Calculated properties

With r²SCAN+rVV10, we obtain for ordered Mo0.5W0.5O2F2 (C2/m, no. 12) a density ρ of 5.614 g/cm³, an average nearest-neighbor distance of 1.791 Å, an a-axis lattice constant of 17.34 Å, a lattice parameter b of 5.470 Å, a cell length c of 5.524 Å and a lattice angle β of the conventional cell of 108.6 degrees. With r²SCAN+SOC, we obtain for CuSbTe (P213) a D(E) averaged from about 0.4 eV below to about 0.4 eV above EF of 0.502 states/eV per atom. With r²SCAN+SOC, we obtain for a neutral Os interstitial in PbOsO3 (I41/amd, no. 141) (40-atom cell) a D(E) averaged from about 0.4 eV below to about 0.4 eV above EF of 0.499 states/eV per atom. Calculations on UBiTe(100) (P4/nmm, no. 129) (6.5 Å film) with DFT (PBEsol) yield a net magnetization of 0.78 Bohr magnetons per atom. With r2SCAN meta-GGA, we obtain for a neutral Ga vacancy defect (site 2 of 8) in ordered GaP0.625As0.375 (P3m1, no. 156) (48-atom cell) an avg. 1NN radial relaxation around the defect (+ outward, − inward) of -0.110 Å and a max. displacement of host atoms of 0.136 Å. In experiments on CuAlSe2 (I-42d), the band gap is 2.65 eV (chalcopyrite, 110 K). With evGW@r²SCAN, we obtain for chalcopyrite CuAlSe2 a calculated largest gap near EF of 2.147 eV and a calculated highest occupied to lowest unoccupied eigenvalue gap of 2.147 eV. Calculations on BaSe3(001) (Cmcm, no. 63) (11.7 Å film) with vdW-DF3-opt1 yield an ionization energy of 4.68 eV. With r²SCAN+rVV10, we obtain for Cu at the Co position in Y2CoZn (Fm-3m, no. 225) (1 in 8) a D(E) averaged from about 0.4 eV below to about 0.4 eV above EF of 0.653 states/eV per atom. Calculations on Mg4NbPd5(101) (P4/mmm, no. 123) (8.7 Å film) with r2SCAN meta-GGA yield an E_surf of 1.62 J m⁻². With optPBE-vdW, we obtain for Cu at the Mg position in ordered Mg0.5Zn0.5S (P3m1, no. 156) (1 in 9) a net spin magnetisation per cell of 0.998 μB and a largest atomic spin magnetic moment of 0.355 μB. With r²SCAN+rVV10, we obtain for a neutral O interstitial in RuRh4 (C2/m) (30-atom cell, Rh-rich) a formation energy E_f of 1.04 eV. Calculations on t-Na3SbS4(100) (10.6 Å film) with HSE06 hybrid DFT yield a calculated Eg^dir of 3.296 eV.